r²SCAN predicts that trigonal CaTm12H4O11F12 (space group P3m1) (remark: 4f levels left out) has a calculated energy band gap of 1.67 eV.
r²SCANh gives orthorhombic ZnAlON (space group Pca2_1) a volume of 10.9 Å3/atom.
r²SCAN gives monoclinic Ca3Mg2Al4Si4P2 (space group C2/m) a bulk modulus of 65 GPa.
AMSET without the carriers' screening of phonons (r²SCAN's bands fitted to HSE06's, with spin-orbit coupling) predicts that tetragonal InAlP2 (space group I-42d) (temperature: 300, bands: hse06, carriers: holes, doping: 19) has a polar optical phonon scattering rate of holes in the pure crystal at 300 K of 23.3 per ps and a Seebeck coefficient calculated with AMSET at 300 K and a hole concentration of 10¹⁹ cm⁻³ of 322 uV/K.
r²SCAN+rVV10 gives hexagonal MgSnTe2 (space group P6_3mc) a mass per unit volume of 5.64 g/cm^3, an E_hull (compound itself excluded from the hull) of 55 meV/atom and an energy of cohesion of 3.17 eV/atom.
Boltzmann equation in PET-MAD, on a structure that the potential relaxed and DFT didn't gives triclinic Co2Sn3Te2S (space group P-1) (temperature: 300) a direction-averaged lattice thermal conductivity at 300 K from the phonon BTE with a machine-learning interatomic potential of 4.20 W/m·K, a largest eigenvalue of the κl tensor at 300 K (MLIP + BTE) of 5.10 W/m·K, a κL along the lowest-κ direction at 300 K (MLIP, BTE) of 3.38 W/m·K, a ratio of κL along the most conductive direction to that along the least conductive at 300 K (Boltzmann transport, ML interatomic potential) of 1.51, a κL,avg (300 K, isotopically pure, BTE, MLIP) of 4.28 W/m·K and an average fractional linewidth Γ/ω at T = 300 K from the phonon BTE with an ML potential of 0.87 %.
r²SCAN gives the (100) face of cubic LaNiBi (space group F-43m) (no spin) (remark: may be polar) a surface formation energy of 0.87 J m-2.
r²SCAN predicts that YCuGaSi (space group Cmcm) has a mass per unit volume of 5.95 g/cm^3, an E_hull (compound itself excluded from the hull) of 9 meV/atom, an energy of cohesion of 4.56 eV/atom and a density of states at the Fermi level of 0.25 per eV per atom.